compound  symmetry  system  theory  remark  result
diffusion of the interstitial N in bulk C54 TiSi2  -  -  r2SCAN  this method missed its lab check  barrier to migration 0.93 eV
diffusion of the pair of substitutional Ru and a vacancy on Ni sites along the (110) twin boundary in MnP-type NiSi  -  -  r2SCAN  not checked against measurements  barrier height for diffusive migration along [001] 2.46 eV; barrier height for diffusive migration along [11̄0] 2.46 eV; minimum migration barrier over directions, relative to the bulk value -0.54 eV; migration barrier in the easiest direction minus the bulk's, plus the segregation energy -1.11 eV
MoC  P-6m2  Cd migration by the interstitial mechanism  RPBE on r2SCAN geometries  not checked against measurements  migration barrier within the (001) plane 1.70 eV; upper limit on the migration energy for diffusion in all three dimensions 3.45 eV; transition-state solution energy of Cd, highest saddle, vs. elemental bulk Cd 13.72 eV; true interstitial energy above the ground-state configuration on a host lattice site 1.58 eV; migration barrier for purely interstitial diffusion, without occupying a host lattice site 3.09 eV
diffusion of the Ti self-interstitial along the Σ5 (310)[001] symmetric tilt grain boundary in rock-salt TiN  -  -  r2SCAN  not checked against measurements  barrier height for diffusive migration along [001] 2.72 eV; barrier height for diffusive migration along [13̄0] 2.28 eV; minimum migration barrier over directions, relative to the bulk value 2.12 eV; migration barrier in the easiest direction minus the bulk's, plus the segregation energy -5.61 eV
boundary diffusion of the substitutional-W/Ni-site-vacancy pair along the Σ3 (112) symmetric tilt boundary with [11̄0] tilt axis in CsCl-type NiAl  -  -  RPBE  not checked against measurements; a lower path may exist  barrier height for diffusive migration along [11̄0] 2.45 eV
Zr  P63/mmc  Mg migration by the vacancy mechanism, on Zr's site, paired with a vacancy of Zr  r2SCAN  not checked against measurements  migration barrier within the (001) plane 0.82 eV; upper limit on the migration energy for diffusion in all three dimensions 0.84 eV; highest saddle-point energy for solute jumps, relative to the most stable solute–vacancy pair 0.82 eV; solute–vacancy binding energy (positive = attractive) 0.03 eV
diffusion of the interstitial Cu in bulk WC-type TaN  -  -  PBEsol  not checked against measurements; a path might leave an antisite behind  barrier to migration 4.20 eV
RuTi  Pm-3m  Be migration by the vacancy mechanism, on Ti's site, paired with a vacancy of Ti  optB86b-vdW on r2SCAN geometries  not checked against measurements; an upper bound; activation energies built on it missed their lab check  migration energy for three-dimensional diffusion 2.68 eV; highest saddle-point energy for solute jumps, relative to the most stable solute–vacancy pair 1.31 eV
diffusion of the pair of substitutional Mn and a vacancy on Ru sites in bulk CsCl-type RuAl  -  -  PBEsol  not checked against measurements  barrier to migration 2.42 eV
diffusion of the interstitial H in bulk fluorite CoSi2  -  -  PBEsol  not checked against measurements  barrier to migration 0.30 eV
RhAl  No. 221  W diffusion by exchange with a vacancy, substitutional on the Rh site, paired with V_Rh  optB86b-vdW on r2SCAN geometries  not checked against measurements; activation energies built on it missed their lab check  migration energy for three-dimensional diffusion 3.58 eV; highest saddle-point energy for solute jumps, relative to the most stable solute–vacancy pair 3.58 eV
Ti₂AlC  No. 194  Li interstitial migration  r2SCAN  not checked against measurements  migration barrier within the (001) plane 0.46 eV; upper limit on the migration energy for diffusion in all three dimensions 4.42 eV; transition-state solution energy of Li, highest saddle, vs. elemental bulk Li 1.58 eV
diffusion of the interstitial C along the (211) twin boundary in C11b WSi2  -  -  RPBE  not checked against measurements; some host atoms leave their sites in the lowest form  barrier height for diffusive migration along [12̄0] 1.33 eV; barrier height for diffusive migration along [215̄] 1.33 eV; minimum migration barrier over directions, relative to the bulk value 0.53 eV; migration barrier in the easiest direction minus the bulk's, plus the segregation energy -1.79 eV
RhSi  No. 62  V_Rh migration, self-diffusion, cell setting with b < a < c  r2SCAN  not checked against measurements; activation energies built on it missed their lab check  migration barrier within the (001) plane 2.82 eV; upper limit on the migration energy for diffusion in all three dimensions 3.37 eV
MoP  P-6m2  Be migration by the vacancy mechanism, on P's site, paired with a vacancy of P  r2SCAN  not checked against measurements; activation energies built on it missed their lab check  migration barrier within the (001) plane 2.05 eV; upper limit on the migration energy for diffusion in all three dimensions 4.58 eV; highest saddle-point energy for solute jumps, relative to the most stable solute–vacancy pair 0.93 eV
Ti₂N  No. 136  Nb interstitial migration  optB86b-vdW on r2SCAN geometries  not checked against measurements  energy barrier for migration parallel to [11̄0] 1.05 eV; migration energy for three-dimensional diffusion 1.21 eV; transition-state solution energy of Nb, highest saddle, vs. elemental bulk Nb 6.27 eV; true interstitial energy above the ground-state configuration on a host lattice site 0.55 eV; migration barrier for purely interstitial diffusion, without occupying a host lattice site 0.67 eV
TiTaN₂  No. 141  Ag diffusion by exchange with a vacancy, alloy with ordered site occupancy, diffusing atom at a N lattice site, forming a pair with a missing N atom  PBEsol on r2SCAN geometries  not checked against measurements; activation energies built on it missed their lab check  energy barrier for migration parallel to [010] 2.90 eV; upper limit on the migration energy for diffusion in all three dimensions 3.05 eV; highest saddle-point energy for solute jumps, relative to the most stable solute–vacancy pair 1.92 eV
WN  No. 221  Cd interstitial migration  r2SCAN  not checked against measurements  migration energy for three-dimensional diffusion 4.78 eV; transition-state solution energy of Cd, highest saddle, vs. elemental bulk Cd 9.52 eV; true interstitial energy above the ground-state configuration on a host lattice site 0.29 eV; migration barrier for purely interstitial diffusion, without occupying a host lattice site 4.49 eV
Nb₂N  No. 162  Au diffusion by exchange with a vacancy, substitutional on the Nb site, paired with V_Nb  RPBE on r2SCAN geometries  not checked against measurements; activation energies built on it missed their lab check  migration barrier within the (001) plane 3.32 eV; upper limit on the migration energy for diffusion in all three dimensions 3.56 eV; highest saddle-point energy for solute jumps, relative to the most stable solute–vacancy pair 0.73 eV
RuSi  Pm-3m  Ta migration by the vacancy mechanism, on Si's site, paired with a vacancy of Si  RPBE on r2SCAN geometries  not checked against measurements; activation energies built on it missed their lab check  migration energy for three-dimensional diffusion 4.11 eV; highest saddle-point energy for solute jumps, relative to the most stable solute–vacancy pair 4.11 eV
MoN  No. 62  vanadium diffusion by exchange with a vacancy, replacing molybdenum, paired with a molybdenum vacancy, with b < c < a  r2SCAN  not checked against measurements; the perfect host can distort, which makes this less sure; activation energies built on it missed their lab check  energy barrier for migration parallel to [010] 2.35 eV; upper bound on the migration barrier within the (100) plane 2.48 eV; upper limit on the migration energy for diffusion in all three dimensions 2.92 eV; highest saddle-point energy for solute jumps, relative to the most stable solute–vacancy pair 2.26 eV
diffusion of the pair of substitutional Ru and a vacancy on Cu sites along the (112)[1-10] symmetric tilt grain boundary in θ-CuAl2  -  -  RPBE  not checked against measurements; a path might leave an antisite behind; a lower path may exist  barrier height for diffusive migration along [11̄0] 2.42 eV; barrier height for diffusive migration along [111̄] 2.42 eV; minimum migration barrier over directions, relative to the bulk value 0.64 eV; migration barrier in the easiest direction minus the bulk's, plus the segregation energy -0.72 eV
Mo3Al  Pm-3n  Zn migration by the vacancy mechanism, on Mo's site, paired with a vacancy of Mo  RPBE on r2SCAN geometries  not checked against measurements; an upper bound; activation energies built on it missed their lab check  migration energy for three-dimensional diffusion 3.23 eV; highest saddle-point energy for solute jumps, relative to the most stable solute–vacancy pair 1.68 eV
Ta₂N  No. 162  Cr interstitial migration  RPBE on r2SCAN geometries  not checked against measurements  migration barrier within the (001) plane 0.82 eV; migration energy for three-dimensional diffusion 0.88 eV; transition-state solution energy of Cr, highest saddle, vs. elemental bulk Cr 6.97 eV; true interstitial energy above the ground-state configuration on a host lattice site 0.07 eV; migration barrier for purely interstitial diffusion, without occupying a host lattice site 0.75 eV